Within PBEsol, K$_{4}$NiPdS$_{4}$ [C2/m] (remark: doubtful) is found to have a hole mass (harmonic mean over directions) of 2.686 m_e.